Calculated properties

wurtzite GaN in P63mc, interstitial Ru, charge +1, spin 1/2, about Cs symmetry, nucleus: Ga with 4 N at 1.93 to 1.95 Å, 3.93 Å from the atom with the most spin
functional: hybrid DFT (HSE06)
remark: this charge is never the stable one; the isotropic part lacks core polarization
isotropic ⁶⁹Ga hyperfine coupling a: 38.0 MHz
axial ⁶⁹Ga hyperfine coupling b (A∥ = a + 2b): 4.17 MHz

beta-Ga2O3, pair made of In at the Ga position and the O self-interstitial, charge -1, spin 1/2, on the Ga site with 6 O at a mean 2.00 Å, about C1 symmetry, nucleus: Ga with 5 O at 1.85 to 2.10 Å, 2.1 Å from the atom with the most spin, mean of 2 alike
functional: PBEsol on HSE06 geometries
remark: this charge is never the stable one; the isotropic part lacks core polarization
isotropic ⁶⁹Ga hyperfine coupling a: -59.5 MHz
axial ⁶⁹Ga hyperfine coupling b (A∥ = a + 2b): -0.85 MHz

ZB GaAs, pair made of a Ga-on-As antisite and Zn at the Ga position, charge 0, spin 1/2, about Cs symmetry, nucleus: Ga with 3 As at 2.42 to 2.47 Å and 1 Ga at 2.50 Å, 2.5 Å from the atom with the most spin, mean of 2 alike
functional: r²SCAN on HSE06 geometries
remark: probably depends on the cell's size; the isotropic part lacks core polarization; in a test radical the isotropic part was over 25% off the all-electron value
isotropic ⁶⁹Ga hyperfine coupling a: 146 MHz
axial ⁶⁹Ga hyperfine coupling b (A∥ = a + 2b): 38.9 MHz